DFT results

Formula; Symmetry; Case; Theory; Result
Ga7Te10; R32; -; r2SCAN+rVV10 and r2SCAN; "largest shear thickness coupling k2 0.1 %; largest clamped film e31f 0.06 C/m²; largest harvesting figure 0 GPa"
Ba3CoSn2O9; P-3m1; -; r2SCAN+U; "mean on site force constant (Ba) 114 N/m; mean on site force constant (Co) 192 N/m; mean on site force constant (Sn) 377 N/m; mean on site force constant (O) 146 N/m"
Li3NbO4; P2/c; calculated at 300 K; DFT (r2SCAN); "frequency below which heat is carried in 100 nm grains (50%) 83 cm-1; frequency below which heat is carried in 100 nm grains (90%) 395 cm-1"
Sr2ZnBiSb; Cmc2_1; -; r2SCAN and r2SCAN+rVV10; "electronic permittivity 11.3; ionic permittivity 6.25; refractive index 3.36; birefringence 0.071; reflectance below the gap 0.294; electronic polarisability 30.2 Å³ per formula unit"
Bi2MgHfO6; P2_1/c; -; DFT (r2SCAN); "rms displacement at 298 K (Bi, a) 0.079 Å; rms displacement at 298 K (Bi, b) 0.082 Å; rms displacement at 298 K (Bi, c) 0.092 Å; rms displacement at 298 K (Mg, a) 0.078 Å; rms displacement at 298 K (Mg, b) 0.080 Å; rms displacement at 298 K (Mg, c) 0.075 Å"
SrPdF5; C2/c; -; DFT (r2SCAN); volume 16.9 Å³/atom
ordered RuSe0.5S1.5; P2_1; electrons as charge carriers; HSE06 + spin-orbit coupling; "highest power factor over relaxation time (300 K) 2.5 ×10¹⁰ W/(m K² s); highest power factor over relaxation time (600 K) 6.8 ×10¹⁰ W/(m K² s); highest power factor over relaxation time (900 K) 12 ×10¹⁰ W/(m K² s)"
KB3H8; P21/m; -; DFT (r2SCAN); "mean phonon frequency (K) 90 cm-1; mean phonon frequency (B) 601 cm-1; mean phonon frequency (H) 1344 cm-1"
CaAu; Cmcm; -; DFT (r2SCAN); highest phonon energy 24 meV
Sr2CaAlO4F; Fmmm; -; DFT (r2SCAN); "rms displacement at 298 K (Al, a) 0.070 Å; rms displacement at 298 K (Al, b) 0.068 Å; rms displacement at 298 K (Al, c) 0.057 Å; rms displacement at 298 K (O, a) 0.102 Å; rms displacement at 298 K (O, b) 0.103 Å; rms displacement at 298 K (O, c) 0.086 Å"
half-Heusler LuNiBi; F-43m; -; DFT (r2SCAN); "mean phonon frequency 125 cm-1; Debye temperature of the mean phonon frequency 240 K; widest phonon gap 17 cm-1; zero point energy 23.3 meV/atom; isochoric specific heat at 298 K 0.163 J/(g K)"
Zr10Ga6C; P-31m; -; DFT (r2SCAN); "resistivity at 300 K (a) 240 μΩ cm; resistivity at 300 K (c) 76 μΩ cm"